First-principles data

tetragonal InGaP₂(100) [zincblende (110)]/monoclinic AlGa₃N₄(010) [wurtzite (11-20)] by r²SCAN+rVV10 with HSE06 band edges => VBM of InGaP₂ relative to AlGa₃N₄ 1.38 eV, CBM of InGaP₂ relative to AlGa₃N₄ -0.573 eV
film of rhombohedral RbNdSe₂(0001) on chalcopyrite CuBS₂(103) by r²SCAN+rVV10 => work of separation per unit area 0.275 J/m², smallest cross-interface atomic separation 3.26 angstrom, interface dipole Δ -2.60 eV
film of cubic SrS(100) on B1 MgO(100), lattice match 2 by r²SCAN+rVV10 => work of separation per unit area 0.471 J/m², smallest cross-interface atomic separation 2.68 angstrom, interface dipole Δ 0.0146 eV
Sr₃Pd in contact with HfO₂ by DFT (r2SCAN) (remark: a learned potential made the glass) => vacuum work function of the separated metal slab 2.61 eV
SiTa₂ [I4/mcm], partner: Mg(0001), face: (1 0 1) by DFT (r2SCAN) => adhesion work on the Mg(0001) surface (r2SCAN meta-GGA) 2.08 J/m²
PbBi₂Te₄/BiOI vdW heterojunction by r²SCAN+rVV10 with HSE06 band edges => CBM of PbBi₂Te₄ relative to BiOI -0.146 eV
cubic pyrochlore Ca₂Ta₂O₇(110)/SiC(110) [F4̄3m] by r²SCAN+rVV10 with HSE06 band edges => VBM of Ca₂Ta₂O₇ relative to SiC -1.07 eV, CBM of Ca₂Ta₂O₇ relative to SiC 0.418 eV
film of orthorhombic Fe₃Al₂Si₄(001) on hexagonal WC(101̄0), lattice match 2 by r²SCAN+rVV10 => work of separation per unit area 4.14 J/m², smallest cross-interface atomic separation 1.97 angstrom, work function of Fe₃Al₂Si₄ minus that of WC -1.37 eV
monoclinic Ca₃V₂O₈(201)/tetragonal CuInS₂(103) by r²SCAN+rVV10 with HSE06 band edges => VBM of Ca₃V₂O₈ relative to CuInS₂ -2.84 eV, CBM of Ca₃V₂O₈ relative to CuInS₂ 0.969 eV
film of hexagonal TaB₂(101̄1) on hexagonal InGaO₃(0001) by r²SCAN+rVV10 (remark: this method failed a lab check: work of separation) => work of separation per unit area 1.31 J/m²
PtTa in contact with Al₂O₃ by DFT (r2SCAN) (remark: a learned potential made the glass) => vacuum work function of the separated metal slab 4.35 eV, unrelaxed W_ad 2.45 J/m²
film of orthorhombic Fe₃Al₂Si₄(001) on PuBr3-type DyCl₃(001) by r²SCAN+rVV10 => smallest cross-interface atomic separation 2.27 angstrom, interface dipole Δ -0.0579 eV